Computed values

crystal & symmetry & method & result & lab value \\
\hline
BaCuTeF & P4/nmm & r2SCAN shifted to the HSE06 gap & refractive index perpendicular to the c axis at 589 nm 2.75; real part of the refractive index for E ∥ c at 589 nm 2.48 & - \\
Rb2TaBr4Cl2 & C2/m & r2SCAN+rVV10 shifted to the HSE06 gap & refractive index (589 nm, 3° from c) 1.85; refractive index nearly perpendicular to (100) at a wavelength of 589 nm 1.94; index of refraction at 3° to the b-axis for a wavelength of 589 nm 2.01 & - \\
K2InP2S7 & C2/m & r2SCAN+rVV10 shifted to the HSE06 gap & index of refraction at 16° to the a-axis for a wavelength of 589 nm 2.12; refractive index n along [010] at λ = 589 nm 2.29; refractive index (589 nm, 35° from c) 2.29 & - \\
huanghoite (BaCe(CO3)2F) & - & r2SCAN+U shifted to the HSE06 gap & refractive index perpendicular to the c axis at 589 nm 1.73; real part of the refractive index for E ∥ c at 589 nm 1.60 & refractive index = 1.765 (huanghoite, at 589 nm, in the basal plane), refractive index = 1.602 (huanghoite, at 589 nm, along c, natural mineral, mixed rare earths) \\
C10H8N14Zn & P-1 & r2SCAN+rVV10 shifted to the HSE06 gap & index of refraction at 25° to the a-axis for a wavelength of 589 nm 1.61; refractive index (589 nm, 39° from c) 1.97; index of refraction at 16° to the b-axis for a wavelength of 589 nm 2.21 & - \\
Ca2Ag3TaO6 & C2/m & r2SCAN shifted to the HSE06 gap & refractive index along c* at a wavelength of 589 nm 2.20; refractive index for 589 nm light polarised parallel to the a-axis 2.23; refractive index n along [010] at λ = 589 nm 2.23 & - \\
PbAm3I8 & P3m1 & r2SCAN+rVV10 shifted to the HSE06 gap & refractive index perpendicular to the c axis at 589 nm 2.35; real part of the refractive index for E ∥ c at 589 nm 2.30 & - \\
AgAsSe2 & R-3m & r2SCAN shifted to the HSE06 gap & refractive index perpendicular to the c axis at 589 nm 6.73; real part of the refractive index for E ∥ c at 589 nm 6.63 & - \\